DFT results

MgTi2O5 (Pmmn) / PBEsol / mass density 3.458 g/cc / average nearest-neighbor distance ⟨dNN⟩ 1.850 Å / a-axis lattice constant 3.356 Å / unit-cell parameter b 11.92 Å / lattice parameter c 4.802 Å / ⟨d⟩ from the Mg site to its 8 NNs 2.354 Å; vs measured: MgTi2O5 (Cmcm): density = 3.66 g/cm³
MgSn4SeTe4 (I4mm) / PET-OMat-S (machine-learned potential) / ΔEf -0.41 eV per atom
stannite Cu2CdSiTe4 (I-42m), -3% uniaxial strain along [100] / PET-MAD-S 1.6 (machine-learned potential) / lowest zone-center optical phonon frequency (negative if imaginary) 44.49 1/cm
Ba2PdAuP2 (P-6m2), at 2 GPa / PBEsol (remark: without LO-TO splitting) / highest optical phonon frequency at Γ 278 1/cm
RbTaF6 (Fm-3m), +2% uniaxial strain along [001] / r2SCAN / mean atomic volume 26.7 Å^3/atom
Zn2HfO4 (C2/m) / HSE06 / mean atomic volume 12.9 Å^3/atom
HfSnO4 (I-4m2) / PET-MAD-S 1.6 (machine-learned potential) / mean atomic volume 13.9 Å^3/atom
Mn2FeSi3 (Cmmm) / HSE12 / magnetization M 1.23 μB per atom
HfTiN2O (I4mm), -0.8% biaxial strain in the (110) plane / BLYP+U / static dielectric constant ε0 23.4
MgSO4 (I-4) / r2SCAN / ΔEf -2.07 eV per atom; vs measured: MgSO4 (orthorhombic): formation enthalpy = -1284.9 kJ/mol (298 K)
BaMgAl3 (I-4m2) / PBEsol / C33 88.02 GPa / C44 46.32 GPa / directionally averaged bare plasma frequency 3.831 eV / ħω_p,ab 4.207 eV / c-axis unscreened plasma energy 2.939 eV / directionally averaged resistivity–mean free path product 21.70 10⁻¹⁶ Ω m²
KBaTa2O6 (Fm-3m) / HSE06 / lowest zone-center optical phonon frequency (negative if imaginary) 130.7 1/cm